First-principles data

| compound | symmetry | method | remark | enthalpy of formation [eV atom⁻¹] |
|---|---|---|---|---|
| SnMoS₄ | I4̄, tetragonal | mBEEF | - | -0.36 |
| Sn₂AuPd₃ | P3̄m1, trigonal | PET-OMat-S (machine-learned potential) | - | -0.41 |
| CsBeAs | P-6m2 | PBEsol | - | -0.34 |
| MgSr₄O₅ | I4/mmm, tetragonal | PBEsol+D3(BJ) | - | -3.04 |
| In₇As₅Sb₂ | I4̄m2, tetragonal | AM05 | - | -0.16 |
| Ti3TaAl4 | C2/m | HSE06 | - | -0.42 |
| V₂NbS₆ | R3̄, rhombohedral | LDA | doubtful: it includes the strain energy of another functional's geometry | -1.05 |
| HfSeH₂ | R3̄m, rhombohedral | vdW-DF3-opt1 | - | -0.83 |
| ordered W₀.₅Mo₀.₅Pt | I4/mmm, tetragonal | vdW-DF-cx | - | -0.24 |
| Pb2IrO3 | Immm | HSE06 | - | -0.56 |
| SbAlPAs | P4̄m2, tetragonal | rMS-RPBEl | - | 0.05 |
| CrSc₂CuO₆ | C2/m, monoclinic | SOGGA | doubtful | -2.37 |
| In₂S₂Se | I4₁md, tetragonal | r²SCAN+D3(BJ) | - | -0.73 |
| SnZnZr₄C₂ | P6̄m2, hexagonal | HSE06 | doubtful: it includes the strain energy of another functional's geometry | -0.78 |
| ZrHf₃N₃ | R3m, rhombohedral | SevenNet-0 (machine-learned potential) | - | -1.53 |
| ZnRu₃ | Pmmm, orthorhombic | r2SCAN | - | 0.11 |